Simulation summary

We ran r²SCAN on oxygen vacancy near the a-Y2O3/a-SiO2 interface (1.3 Å into the amorphous Y2O3 from interface 1, total charge 0, reaction: among the atoms of the O vacancy + H2, a step that breaks Y-O, Y-H, Y-O and Y-H and forms Y-H, Y-O, Y-H and Y-H) (remark: one path at one site in one model; an end point may not be fully relaxed; the path dips below its end; not checked against measurements) and found that its energy of the final state with respect to the neutral site plus free H2 is -1.83 eV.